Simulation summary

| crystal | space group | theory | mean atomic volume [Å3/atom] |
|---|---|---|---|
| CaZn2Al2 | #69 | HSE12 | 19 |
| Mg2CdZn2Se5 | #160 | DFT (PBEsol) | 25 |